Formula	Space group	Method	ΔH_f [eV atom⁻¹]
Ba35PtO36	Amm2	r2SCAN0	-2.67
monoclinic Y2MoO5	C2/m	DFT (r2SCAN)	-3.25
triclinic CuTaO3	P-1	DFT (r2SCAN)	-2.21
ScPt5Te2	I4/mmm	DFT (r2SCAN)	-0.52
rhombohedral MgTiN2	R-3m	DFT (PBEsol)	-1.45
tetragonal LaNi2Si2	I4/mmm	DFT (r2SCAN)	-0.78
tetragonal LuZrSn	P4/nmm	DFT (r2SCAN)	-0.65
hexagonal CaHfN2	P6_3mc	DFT (r2SCAN)	-1.69
rhombohedral Ag8ZnAl7O16	R-3m	DFT (r2SCAN)	-2.00
BaGe2	Pnma	DFT (PBEsol)	-0.57
rhombohedral WP8O14	R-3m	DFT (r2SCAN)	-1.84
orthorhombic ZnBeAlPN4	Pna2_1	DFT (r2SCAN)	-1.07
rhombohedral TlHoTe2	R-3m	r2SCAN+rVV10	-1.23
orthorhombic BiPdO4	Cmmm	DFT (r2SCAN)	-0.71
cubic Nb3Al3C	Fd-3m	DFT (r2SCAN)	-0.51
monoclinic NaCa15Y31GeO64	Cm	DFT (r2SCAN)	-3.56
orthorhombic BaW32Al4Ge4B32	Cmmm	DFT (r2SCAN)	-0.31
NbPdBe7	R-3m	r2SCAN+rVV10	-0.27
orthorhombic Hf3N2	Immm	DFT (r2SCAN)	-1.54
hexagonal Li3ScCl6	P6_3/mcm	r2SCAN+rVV10	-2.26
SrLaO	C2/m	r2SCAN+rVV10	-2.03
Ta7N9	P321	DFT (r2SCAN)	-1.25
hexagonal HgTa4S8	P6_3/mmc	DFT (r2SCAN)	-1.08
monoclinic La2Ir2Al	C2/c	DFT (r2SCAN)	-0.88
tetragonal La4FeCo3Si4	P-42m	DFT (r2SCAN)	-0.60
monoclinic CuNi40IrTe32	Pm	DFT (r2SCAN)	-0.16
orthorhombic Cs2HgCd2Te4	Ibam	r2SCAN+rVV10	-0.79
cubic ordered RbTe0.5Se1.5	P2_13	r2SCAN+rVV10	-0.80
rhombohedral Ti3Au2C2	R-3m	DFT (r2SCAN)	-0.78
monoclinic PdIn11W12O48	Cm	r2SCAN+U	-2.02
orthorhombic Hf8Cu5Pb2	Cmmm	DFT (r2SCAN)	-0.12
Rb8IrSi45	P-4m2	DFT (r2SCAN)	-0.04